CoTaTi2 (P4/mmm) by r2SCAN+rVV10 => volume 15 Å³ per atom
RuSr3NaO6 (R-3c) by HSE06 with independent particles, at long wavelengths => long-wavelength birefringence in the independent-particle approximation with HSE06 bands 0.006, static refractive index (HSE06, independent-particle approximation) 2.06
In5CuTe8 (C2), (1 0 0) surface by r2SCAN+rVV10 (remark: may be polar) => surface energy γ 0.5 J/m2
ordered Mg0.5Hg0.5Te (I-42d) by HSEsol => computed lowest direct bandgap 1.58 eV, computed band gap with SOC 1.29 eV, theoretical density 5.93 g/cm^3, E_compound − E_competing phases 12 meV atom⁻¹
Rh5InAl4 (P4/mmm) by r2SCAN => theoretical density 8.82 g/cm^3, E_compound − E_competing phases 4 meV atom⁻¹, E_coh 5.43 eV per atom, density of states at the Fermi energy 0.26 per eV per atom
RhV8 (I4/mmm) by r2SCAN (remark: the magnetic order is undecided) => maximum magnetic moment on an individual atom 0.09 Bohr magnetons, magnetic polarization J 0.04 T, magnitude of the spin polarisation P at the Fermi energy 9 %, magnetic energy difference ΔE = E_other − E_FM (lowest-energy other order) 0.0 meV per magnetic atom
CoTa4As (P4/mcc) by r2SCAN+rVV10 => volume 16 Å³ per atom
TiHfBa2O6 (Fm-3m) by HSE06 => enthalpy of formation -3.3 eV per atom
Sr4Ba3O7 (R-3m) by r2SCAN => computed VBM–CBM gap 3.1 eV
AsN9 (P21/c) by Slack's formula on r2SCAN's elastic constants => lattice thermal conductivity estimated with the Slack equation at 300 K 0.2 W/m-K
Zr2Pd3Cd (P4mm), (111) surface by r2SCAN => surface energy γ 1.6 J/m2
K4U5O21Te2 (P-1) by strained cells' stresses (r2SCAN) => AMSET input longitudinal modulus 70 GPa
ScCrMn (Amm2) by r2SCAN => theoretical density 4.79 g/cm^3, E_compound − E_competing phases 44 meV atom⁻¹, E_coh 3.61 eV per atom, density of states at the Fermi energy 0.78 per eV per atom
TiHf2O6 (C2/c) by r2SCAN => volume 11 Å³ per atom
Ga4Sr3O9 (P-1) by r2SCAN+rVV10 => incompressibility 82 GPa
V2C (P-3m1) by phonons alone in r2SCAN, at 300 K => r2SCAN electron mean free path at 300 K, including any spin-orbit correction 10.6 nm, intrinsic (phonon-limited) resistivity ρ at 300 K 24.14 uOhm cm
Bi8La10O27 (P1) by r2SCAN => low-frequency dielectric constant 19
AlNb4C3 MAX phase by r2SCAN => electrical resistivity of a square nanowire 8 nm wide at 300 K (r2SCAN, with any SOC correction) 53.6 uOhm cm, Drude relaxation time at 300 K (r2SCAN, with any spin-orbit correction) 12.3 fs, electrical resistivity due to phonon scattering at 77 K in the Ziman approximation, using r2SCAN with any correction for spin-orbit interaction 4.09 uOhm cm, unscreened plasma frequency (r2SCAN, spin-orbit corrected where applicable) 3.06 eV, r2SCAN phonon-limited temperature coefficient of resistivity α at 300 K with any correction for spin-orbit coupling 0.424 % per K, r2SCAN electrical resistivity anisotropy ratio (max/min, including any SOC correction) 2.40
IrTiO4 (Cmmm) by r2SCAN => volume 11 Å³ per atom
ThCo2Ni3 (Cmmm) by r2SCAN => enthalpy of formation -0.2 eV per atom
Ni3ZnB4O10 (P1) by r2SCAN+U (remark: without scattering by spins) => r2SCAN+U phonon thermal conductivity in the a direction at 300 K from Boltzmann transport theory 6.80 W/m-K, lattice contribution to the thermal conductivity along b at 300 K (Peierls–Boltzmann equation, r2SCAN with a Hubbard U correction) 4.04 W/m-K, κ_ph ∥ c (300 K, BTE, r2SCAN with Hubbard U) 4.20 W/m-K, r2SCAN+U Boltzmann-transport lattice thermal conductivity κ_l along the highest-κ direction at 300 K 7.04 W/m-K, r2SCAN+U BTE mean phonon thermal conductivity at 300 K neglecting phonon-isotope scattering 5.17 W/m-K
ZnBa2Sb2 (Ibam) by Boltzmann equation in the hybrid HSE06 => relative weight of the Wigner coherence term in κ_lat at 300 K (BTE with the HSE06 hybrid functional) 7.37 %, highest-to-lowest directional ratio of lattice thermal conductivity κ_l at 300 K obtained by solving the BTE with HSE06 1.39, lattice thermal conductivity along the least conductive direction at 300 K (BTE, HSE06) 1.12 W/m-K, average phonon broadening relative to mode frequency at 300 K from the BTE with the HSE06 hybrid functional 2.00 %, HSE06-BTE ⟨κ_l⟩ at 300 K 1.34 W/m-K, HSE06 mean lattice thermal conductivity κ_lat at 300 K including boundary scattering in 20 nm grains 0.714 W/m-K
CrTaO4 (P2/c) by r2SCAN+U => theoretical density 7.69 g/cm^3, E_compound − E_competing phases -26 meV atom⁻¹
AgPS (Pnma) by HSE06 => computed VBM–CBM gap 0.9 eV
GdPdSi3 (P2/m), (110) surface by r2SCAN+rVV10 => surface energy γ 1.4 J/m2
ReLi5N4 (Pmmn) by r2SCAN+rVV10 => rigidity modulus 50 GPa, Young's modulus 124 GPa
Ni4MgO8 (R-3m), gap: own, wavelength: 589, thickness: 500 by r2SCAN+U with independent particles and r2SCAN+U's gap => abs. coeff. (589 nm) 8.98 per μm, theoretical maximum solar cell efficiency for a film 500 nm thick 14.1 %, independent-particle electronic dielectric constant 8.27
Al3RuSc4 (P4/mmm) by r2SCAN => incompressibility 95 GPa
Sn2ZnCdAs4 (I-4), temperature: 300, mass of: Cd, mass: 64.4 by Boltzmann equation in r2SCAN+rVV10, with Cd's mass set to 64.4 => share of κ_lat due to interband phonon tunnelling at 300 K (r2SCAN, Boltzmann equation, mass substitution on one element) 1.11 %, relative weight of four-phonon processes in the scattering of heat-conducting phonons at 300 K after changing the mass of one atomic species (r2SCAN Boltzmann transport) 15.5 %, mean free path Λ_50 at which the normalized cumulative κ_lat reaches 0.5 (r²SCAN BTE, one element's mass modified, T = 300 K) 230.6 nm, lattice thermal conductivity along the a axis at 300 K from the Boltzmann transport equation in r2SCAN with the atomic mass of one element changed 12.53 W/m-K, κ_L along b at 300 K (r2SCAN, phonon BTE, modified mass for one element) 12.53 W/m-K, κ_L along c at 300 K (r2SCAN BTE, mass of one atomic species changed) 12.94 W/m-K
Mo3W2Nb4 (P-3m1) by r2SCAN => enthalpy of formation -0.1 eV per atom
Au4Mn (I4/m) by r2SCAN+DMFT at 600 K with a fixed double counting => daylight transmittance of a 10 nm film of the metal from dynamical mean-field theory 26 %, paramagnetic gap from the DMFT optics calculation 0.0 eV, ∫σ_DMFT(ω)dω/∫σ_band(ω)dω for ħω below 0.5 eV 147 %, absorption coefficient at a wavelength of 5000 nm from dynamical mean-field theory 34.1 per μm, reflectivity at 5000 nm (DMFT) 87 %, DMFT solar absorptance of a flat surface 30.7 %
InHf3N (Cmcm) by Ziman's formula (on r2SCAN's electron-phonon coupling, with PBEsol's spin-orbit correction) => r2SCAN phonon-limited temperature coefficient of resistivity α at 300 K with any correction for spin-orbit coupling 0.370 % per K